Crystal, System, Theory, Result
gaseous SbH2(SMe), name: dihydrido(methanethiolato)antimony, ωB97M-V without VV10//ωB97X-D3(BJ), electric dipole moment 1.31 D
oxygen–tin neutral-atom pair in isolation, "lowest-lying state found, taken as positive with the positive pole at Sn", scalar-relativistic r2SCAN, electric dipole moment μ(r = 0.5 Å) -1.82 D; electric dipole moment μ(r = 0.6 Å) -1.01 D; electric dipole moment μ(r = 0.7 Å) -1.45 D; electric dipole moment μ(r = 0.8 Å) -1.73 D; electric dipole moment μ(r = 0.9 Å) -1.67 D; electric dipole moment μ(r = 1 Å) -2.35 D
gaseous SnMe3(SH), -, PBE0-D3(BJ), molecular dipole moment 2.43 D; energy of the highest-lying occupied molecular orbital -6.83 eV; computed ΔE_HOMO-LUMO 6.31 eV; E_ZPVE 307.0 kJ mol⁻¹; standard molar entropy at 298 K 429 J/(mol K); harmonic vibrational frequency of the most intense IR band 788 cm-1
gaseous Mo(OH)2, name: dihydroxomolybdenum, ωB97M-V without VV10//ωB97X-D3(BJ), electric dipole moment 2.03 D